DFT results

HSE06 on r²SCAN geometries gives an O atom (bonded to 1 In, 1 Ga and 2 Zn; to 2 In and 1 Zn without the defect; 2.60 Å from the defect) at interstitial H (charge -1; as a hydroxyl; nearest metals Ga at 2.4 Å, Ga at 2.5 Å, Zn at 2.5 Å, Ga at 2.6 Å and In at 2.7 Å) in amorphous InGaZnO4 (cooled at 3 K/ps) (remark: such values missed their lab check; a learned potential made the glass; metals trap two of the electrons, and in HSE06 such forms are almost never as stable as charge +1; includes a lasting rearrangement of the glass; the sign means little, as η is near 1) a ¹⁷O QCC (C_Q) of -2.97 MHz.